Fr2AgBiBr3Cl3 (Fmm2); GAM (remark: doubtful: it includes the strain energy of another functional's geometry); ΔE_mix vs. Fm-3m Fr2AgBiCl6 and Fm-3m Fr2AgBiBr6: 5.139 meV per atom
BiAgFr2Br2Cl4 (I4/mmm); hybrid DFT (HSE06) (remark: doubtful: it includes the strain energy of another functional's geometry); ΔE_mix vs. Fm-3m Fr2AgBiCl6 and Fm-3m Fr2AgBiBr6: 4.148 meV per atom